{"formula": "MoPt4", "sg": "I4/m", "case": "-1% biaxial strain in the (001) plane", "xc": "mBEEF", "density of states N(E) averaged over approximately EF ± 0.2 eV [states/eV per atom]": 0.870, "strain-induced change in total energy [meV/atom]": 4.111, "mean biaxial stress (tension positive) [GPa]": -4.420}
{"formula": "Hf2MoRu", "sg": "No. 123", "xc": "vdW-DF2", "density of states N(E) averaged over approximately EF ± 0.2 eV [states/eV per atom]": 1.155, "average band velocity magnitude at EF [10⁵ m/s]": 3.983}
{"formula": "MgY2Sc", "sg": "No. 123", "xc": "r²SCAN", "density of states N(E) averaged over approximately EF ± 0.2 eV [states/eV per atom]": 1.536, "average band velocity magnitude at EF [10⁵ m/s]": 1.663, "directionally averaged bare plasma frequency [eV]": 2.625, "ωp (basal plane) [eV]": 2.833, "intraband plasma energy for polarisation parallel to the c axis [eV]": 2.148, "orientation-averaged ρλ product [10⁻¹⁶ Ω m²]": 15.63}
{"formula": "LaPd4Zn", "sg": "No. 65", "case": "-4.5% biaxial (100) strain at constant perpendicular cell length", "xc": "HISS", "density of states N(E) averaged over approximately EF ± 0.2 eV [states/eV per atom]": 0.238, "strain-induced change in total energy [meV/atom]": 76.62, "mean biaxial stress (tension positive) [GPa]": -16.95}